First-principles data

- shandite Rh3Sn2S2: LDA net magnetic moment μ 0.00 μ_B/atom
- BaGeTeO6 [P312], (11-22) surface: r2SCAN+rVV10 γ_surf 1.03 J/m²
- BaMgO2 [P3_121], temperature: 300, mass of: Mg, mass: 137.0: Boltzmann equation in r2SCAN, with Mg's mass set to 137 average lattice thermal conductivity at 300 K (BTE, r2SCAN) with the atomic mass of one element changed 3.69 W m⁻¹ K⁻¹, lattice thermal conductivity along the most conductive direction at 300 K (BTE, r2SCAN, atomic mass of one element changed) 4.33 W m⁻¹ K⁻¹, smallest principal component of the lattice thermal conductivity tensor at 300 K from the Boltzmann transport equation with r²SCAN and a modified mass for one element 3.37 W m⁻¹ K⁻¹, ratio of κph along the most conductive direction to that along the least conductive at 300 K with one element assigned a different mass (Boltzmann transport, r²SCAN meta-GGA) 1.28, κ_lat (avg., isotopically pure, 300 K, r2SCAN-BTE, mass of one element modified) 3.72 W m⁻¹ K⁻¹, mean relative phonon linewidth at 300 K (BTE, r2SCAN, one element's mass changed) 2.26 %
- Hg2Mn3O8 [C2/m]: Boltzmann equation in r2SCAN+U relative contribution of phonon coherences to the lattice thermal conductivity at 300 K (BTE, r2SCAN+U) 6.00 %, mean phonon Γ/ω at 300 K (r2SCAN+U BTE) 1.50 %
- AgCdSeF [Pmma], (110) surface: r²SCAN γ_surf 0.06 J/m²
- Sr2Zn3Ge [Cm], wavelength: 1000, thickness: 10: r²SCAN minimum plasma frequency over polarization directions 2.72 eV, median-to-maximum ratio of the plasma frequencies along the three principal axes 0.84, reflectance (1000 nm) 52 %, localised surface plasmon Q factor (−ε1/ε2) for 1000 nm light 0.00, L* 78, CIELAB a* -2
- Sn3S4 [C2/m]: r2SCAN+rVV10 κ_lat along the a axis at 300 K from the phonon Boltzmann equation in r2SCAN 1.21 W m⁻¹ K⁻¹, b-axis κl at T = 300 K obtained by solving the BTE with the r²SCAN functional 2.20 W m⁻¹ K⁻¹, lattice thermal conductivity κL in the c direction at 300 K from the phonon BTE with the r2SCAN functional 0.66 W m⁻¹ K⁻¹, Λ50 at 300 K (phonon BTE, r2SCAN) 6.4 nm, isotopically pure average lattice thermal conductivity at 300 K (r2SCAN, BTE) 1.33 W m⁻¹ K⁻¹, τ_4ph⁻¹/τ_tot⁻¹ for heat-carrying modes (r2SCAN-BTE, T = 300 K) 17.4 %
- half-Heusler yttrium platinum bismuthide: r2SCAN+rVV10 enthalpy of formation -1.16 eV per atom